Simulation summary

* SrPb2O2Cl2 in C2/m: mTASK computed minimum direct band gap 4.158 eV
* AgPbBi in C2/m: WC computed bandgap 0.00 eV